Calculations on the reactant complex of the gas-phase silylation RuCl2(CO)3 + SiH4 → Ru(SiH3)Cl(CO)3 + HCl (singlet) with ωB97X-D3(BJ) yield an entropy at 298 K and 1 bar relative to the separated reactants of -142.2 J/(mol K), a Ru-H distance (additional bond between the two reactants) of 1.74 Å, a Ru-H Mayer bond order (additional bond between the two reactants) of 0.36, a Cl-Si distance (additional bond between the two reactants) of 2.96 Å, a Cl-Si Mayer bond order (additional bond between the two reactants) of 0.12 and a total Hirshfeld charge on the first reactant's atoms of -0.06 e.

With ωB97X-D3(BJ), we obtain for the product adduct in the gas-phase ligand-exchange reaction of AlF₃ with AlI₃ to give AlF₂I and AlFI₂ (singlet) an entropy at 298 K and 1 bar relative to the separated reactants of -165.1 J/(mol K), a F-Al distance (additional bond between the two reactants) of 1.82 Å, a F-Al Mayer bond order (additional bond between the two reactants) of 0.60 and a total Hirshfeld charge on the first reactant's atoms of -0.08 e.